DFT results

We ran derived from HSE06, and from the study of doping limits (r2SCAN, against HSE06's band edges) on Cu2InAlS4 in I-4 and found that its energy span from the hole-doping limit to the electron-doping limit is 1.68 eV.
When a neutral Sb vacancy in Na2Rh12Sb7 in P-6 (Sb-rich) is calculated with r2SCAN meta-GGA, the formation energy E_f is 3.28 eV.
We ran r2SCAN meta-GGA on the (11-1) surface of Ag8MnGa7O16 in C2/m and found that its γ_surf is 0.78 J/m².
When Pb₇Sn₈NbTe₁₆ in #8 is calculated with r2SCAN+rVV10 (remark: the magnetic order is undecided), the magnetization M is 0.09 μB/atom.
When ZrVAl in Amm2 is calculated with r2SCAN meta-GGA, the K0 is 115 GPa.
When Rb2Sn3O7 in Pnma is calculated with r2SCAN meta-GGA, the magnetization M is 0.00 μB/atom.
When RbZnPO4 in P21 is calculated with HSE06 hybrid DFT, the calculated minimum direct band gap is 5.69 eV.
We ran r2SCAN meta-GGA on the (111) surface of HoAl3 in Pm-3m (remark: on (111), next to Al and Ho) and found that its DFT-r2SCAN energy of side-by-side H₂O dissociation products is -1.94 eV.
When Na2CeO3 in C2/c is calculated with r2SCAN meta-GGA, the magnetization M is 0.00 μB/atom.
We ran r2SCAN meta-GGA on the (0001) surface of KP₃O₈ in #147 (remark: may be polar) and found that its γ_surf is 1.57 J/m².
We ran r2SCAN meta-GGA on Ag(SO₂)(AsF₆) in #14 and found that its average volume per atom is 14.4 Å3/atom.
We ran r2SCAN meta-GGA on Y11WF36 in P1 and found that its crystal density is 5.56 g/cm³, its formation energy ΔEcp relative to the most competing phases is 86 meV per atom and its cohesive energy is 6.01 eV atom⁻¹.
We ran r2SCAN meta-GGA on the (10-10) surface of V₂GaN in #194 and found that its WF is 3.92 eV.
When Ti₃GeN in #63 (face: (0 1 0), rich: Ge) is calculated with r2SCAN meta-GGA, the (010) surface energy γ for the lowest-energy termination at the germanium-rich limit is 1.97 J/m².
We ran r2SCAN+U on pyroxmangite (MnSiO₃) and found that its shear elastic modulus is 47 GPa and its elastic modulus is 122 GPa.
When Y₄CoCu₃ in #25 is calculated with r2SCAN meta-GGA, the ΔEf is -0.18 eV atom⁻¹.
We ran r2SCAN meta-GGA on the (10-10) surface of Y2CTe in P63/mmc and found that its WF is 3.95 eV.
We ran r2SCAN+rVV10 on Cu₂MgSn₃S₈ in #166 and found that its ΔEf is -0.68 eV atom⁻¹.
When Ca₃Ga₂Si₃O₁₂ garnet is calculated with r2SCAN+rVV10, the ΔEf is -3.06 eV atom⁻¹.
We ran r2SCAN+rVV10 on the (110) surface of SnGeO₄ in #65 and found that its electron affinity at the semilocal level is 6.71 eV and its ionization energy (IE) calculated with a semilocal XC functional is 8.20 eV.
We ran HISS on Cu₂ZnSiTe₂S₂ in #42 and found that its calculated electronic band gap at the HISS level is 1.28 eV and its offset of the lowest direct gap above the band gap calculated with HISS is 0.00 eV.
We ran r2SCAN meta-GGA on the (11-26) surface of HoSc₂Fe₉ in #166 and found that its γ_surf is 1.99 J/m².
When the (20-3) surface of InGa₁₅Ge₈S₈ in #5 is calculated with r2SCAN meta-GGA, the γ_surf is 0.71 J/m².
We ran r2SCAN meta-GGA on Sc₃BO₆ in #36 and found that its magnetization M is 0.00 μB/atom.